First-principles data

Sc2Zn2O5 (R3m), neutral Zn-on-Sc antisite (5-fold site), 36-atom cell by EV93 (remark: doubtful: the moment doesn't fit the electron count, so bands are partly filled on this k-mesh) => total spin magnetic moment of the cell 0.878 μ_B, maximum spin magnetic moment on a single atom 0.154 μ_B
silver chromium titanium sulfide (AgCrTiS4) (I2_12_12_1), neutral Ag vacancy, 28-atom simulation cell by DFT (PBEsol) (remark: doubtful: the moment doesn't fit the electron count, so bands are partly filled on this k-mesh) => total spin magnetic moment of the cell 11.11 μ_B, maximum spin magnetic moment on a single atom 2.600 μ_B
K2PbSSe (P-1), As substituting for Se, 1 in 6 by DFT-LDA => total spin magnetic moment of the cell 1 μ_B, maximum spin magnetic moment on a single atom 0.519 μ_B
Al8PAs5Sb2 (Cm), neutral Al vacancy (site 1 of 8), 32-atom cell by TPSSh (remark: doubtful) => total spin magnetic moment of the cell 0.999 μ_B
barium calcium phosphide (BaCa2P2) (P-3m1), neutral Ba vacancy, 45-atom simulation cell by PBEsol+D3(BJ) => total spin magnetic moment of the cell 1.965 μ_B, maximum spin magnetic moment on a single atom 0.178 μ_B
InGeI3 (Cmcm), neutral I vacancy (site 2 of 2), 30-atom simulation cell by HSE06 hybrid DFT (remark: doubtful) => total spin magnetic moment of the cell 0.500 μ_B, maximum spin magnetic moment on a single atom 0.051 μ_B
YScN2 (Pmm2), C substituting for N (site 6 of 8), 1 in 16 by SOGGA (remark: doubtful) => total spin magnetic moment of the cell 0.350 μ_B, maximum spin magnetic moment on a single atom 0.085 μ_B
Na2TlInS4 (P2/m), neutral Na vacancy (site 2 of 2), 32-atom cell by DFT-LDA (remark: doubtful: the moment doesn't fit the electron count, so bands are partly filled on this k-mesh) => total spin magnetic moment of the cell 0.785 μ_B, maximum spin magnetic moment on a single atom 0.081 μ_B
InGa3Sb4 (Pm), neutral Sb-on-Ga antisite (site 1 of 3), 32-atom cell by r2SCAN+D4 => total spin magnetic moment of the cell 0.000 μ_B, maximum spin magnetic moment on a single atom 0.000 μ_B
CrPd14Te (P4/mmm), neutral Pd vacancy (site 5 of 5), 32-atom cell by HISS => total spin magnetic moment of the cell 3.234 μ_B, maximum spin magnetic moment on a single atom 3.695 μ_B
rubidium lead telluride (Rb2PbTe2) (Ibam), neutral Pb vacancy, 30-atom simulation cell by r2SCAN meta-GGA => total spin magnetic moment of the cell 2 μ_B, maximum spin magnetic moment on a single atom 0.158 μ_B
MgCdZn2Te4 (Pm), As substituting for Te (next to 1 Cd, 2 Mg and 1 Zn), 6.25% As by r2SCAN meta-GGA (remark: doubtful) => total spin magnetic moment of the cell 0.500 μ_B, maximum spin magnetic moment on a single atom 0.101 μ_B
ScGeSb3Te7 (P3m1), Zn-for-Sb substitution (site 3 of 3), sublattice concentration 1/9 by rVV10 (remark: doubtful: the moment doesn't fit the electron count, so bands are partly filled on this k-mesh) => total spin magnetic moment of the cell 0.664 μ_B, maximum spin magnetic moment on a single atom 0.103 μ_B
moganite (SiO2) (C2/c), Li-for-Si substitution (site 2 of 2), sublattice concentration 1/18 by r2SCAN+D4 => total spin magnetic moment of the cell 3 μ_B, maximum spin magnetic moment on a single atom 0.660 μ_B
orthorhombic AgCNS (Pnnm), Pb substituting for Ag, 1 in 8 by r2SCAN+rVV10 => total spin magnetic moment of the cell 1 μ_B, maximum spin magnetic moment on a single atom 0.145 μ_B
La2NiPtO6 (C2/m), Cu substituting for Ni, 1 in 4 by SOGGA (remark: not the ground state) => total spin magnetic moment of the cell 6.999 μ_B, maximum spin magnetic moment on a single atom 1.445 μ_B